Simulation summary

tetragonal GeSiO4 [P-42_1m], neutral oxygen vacancy (next to 1 Ge and 2 Si), supercell of 24 atoms
functional: GGA-PBEsol
mean outward displacement of first-shell atoms from the defect site: -0.047 Å
maximum host-atom displacement: 0.449 Å